First-principles data

K2BeO2 in P2_1/c, No. 14, (010) slab, 5.7 Å thick by PBEsol → surface energy per unit area 0.39 J/m^2
La2AgCu in Pmc2_1, No. 26, (110) slab, 11.0 Å thick by WC (remark: doubtful: it includes the strain energy of another functional's geometry) → surface energy per unit area 1.29 J/m^2
TiMnCoGe in F-43m, No. 216, (110) slab, 4.1 Å thick by PBEsol+SOC (remark: doubtful) → surface energy per unit area 2.18 J/m^2
Zr2RhAu6 in C2/m, (010) surface, 5.8 Å film by PBEsol → surface energy per unit area 1.75 J/m^2
ZnInGeAs3 in Cm, No. 8, (010) slab, 8.2 Å thick by LDA (remark: doubtful: it includes the strain energy of another functional's geometry) → surface energy per unit area 0.68 J/m^2
YScAs in P4/nmm, No. 129, (100) slab, 4.1 Å thick by LDA (remark: doubtful: it includes the strain energy of another functional's geometry) → surface energy per unit area 1.39 J/m^2
Y3Rh2Au3 in P-62m, No. 189, (10-10) slab, 6.2 Å thick by HISS (remark: doubtful: it includes the strain energy of another functional's geometry) → surface energy per unit area 1.56 J/m^2
Pt3Ag2 in P-3m1, No. 164, (10-10) slab, 9.5 Å thick by EAM (force field) → surface energy per unit area 1.96 J/m^2
Ta4Mo in I4/mmm, No. 139, (101) slab, 9.5 Å thick by LDA (remark: doubtful: it includes the strain energy of another functional's geometry) → surface energy per unit area 3.39 J/m^2
La3GaO in P4/mmm, No. 123, (110) slab, 5.3 Å thick by MACE-MPA-0 (machine-learned potential) → surface energy per unit area 0.62 J/m^2
Nb4Rh in R-3m, No. 166, (0001) slab, 13.8 Å thick by PBEsol → surface energy per unit area 3.36 J/m^2
CrIrCo2 in Cmcm, No. 63, (001) slab, 8.0 Å thick by r2SCAN (remark: doubtful) → surface energy per unit area 2.78 J/m^2
Sc2Co2Si in C2/c, No. 15, (010) slab, 10.0 Å thick by r2SCAN+rVV10 (remark: doubtful: it includes the strain energy of another functional's geometry) → surface energy per unit area 2.04 J/m^2
Ti3Cu2Al4 in C2/m, No. 12, (001) slab, 20.3 Å thick by PET-MAD-S 1.6 (machine-learned potential) → surface energy per unit area 1.79 J/m^2
Ir3Sn4 in R-3m, No. 166, (10-11) slab, 10.7 Å thick by PBEsol → surface energy per unit area 1.15 J/m^2
PdNi2Au3Sn6 in P-3m1, No. 164, (10-10) slab, 7.1 Å thick by PBEsol → surface energy per unit area 0.97 J/m^2
Li2BrI in Cm, No. 8, (010) slab, 6.5 Å thick by r2SCAN → surface energy per unit area 0.18 J/m^2
PtPd5 in P-6m2, (11-20) surface, 6.8 Å film by HSE06 (remark: doubtful: it includes the strain energy of another functional's geometry) → surface energy per unit area 1.57 J/m^2
Ag4CuIn in P4/mmm, (110) surface, 4.2 Å film by LDA (remark: doubtful: it includes the strain energy of another functional's geometry) → surface energy per unit area 1.19 J/m^2
Sc6RuP2 in P-62m, (10-10) surface, 12.4 Å film by r2SCAN+rVV10+SOC → surface energy per unit area 1.12 J/m^2
SrCaAg2 in P4/mmm, (110) surface, 10.6 Å film by PBEsol → surface energy per unit area 0.60 J/m^2
Y4Au5In in P4/mmm, (110) surface, 7.5 Å film by r2SCAN → surface energy per unit area 0.95 J/m^2
MoRu2Al in P4/mmm, No. 123, (110) slab, 6.3 Å thick by r2SCAN → surface energy per unit area 2.65 J/m^2
CaGa4 in I4/mmm, No. 139, (100) slab, 8.6 Å thick by r2SCAN+D3(BJ)-ATM (remark: doubtful: it includes the strain energy of another functional's geometry) → surface energy per unit area 0.88 J/m^2